DFT results

[r²SCAN+rVV10] aluminium monotelluride (R-3m), -0.75% equibiaxial strain in (0001): energy relative to the unstrained cell = 0.987 meV/atom, mean in-plane stress, positive in tension = -0.690 GPa
[WC] Ti3Pt3Ge2Si (I-4m2): energy of formation = -0.91 eV per atom
[GAM] ZrPd2In (P63/mmc): density of states within about 0.2 eV of the Fermi level = 0.748 states/eV per atom
[DFT (r2SCAN)] CaCuB (P-6m2) (remark: doubtful): mean Fermi velocity = 4.983 10⁵ m/s, resistivity times mean free path, ρλ (along c) = 19.73 10⁻¹⁶ Ω m²